compound, system, functional, remark, NQCC C_Q for ¹⁷O [MHz], EFG asymmetry parameter η
am-InGaZnO4, "O atom (bonded to 2 Ga and 2 Zn; 2.43 Å from the defect) at interstitial H (charge -1; as H on metal; nearest metals Zn at 1.7 Å, Ga at 1.8 Å, Zn at 2.7 Å, Ga at 2.9 Å and Zn at 3.0 Å)", r2SCAN meta-GGA, such values missed their lab check; a learned potential made the glass; usually not the lowest form at this charge, -3.63, 0.81